{"compound": "tetragonal Co4InSe8", "space_group": "I-4m2", "system": "Te substitutional on Se (Te_Se) (3-fold site), substitution level 1/16", "method": "rev-vdW-DF2", "remark": "doubtful: it includes the strain energy of another functional's geometry", "ΔE_sub [eV]": 0.14}
{"compound": "HgZnTe2", "space_group": "P2", "system": "Cd substituting for Zn (site 2 of 2), 1 in 6", "method": "r2SCAN+D3(BJ)-ATM", "ΔE_sub [eV]": 0.05}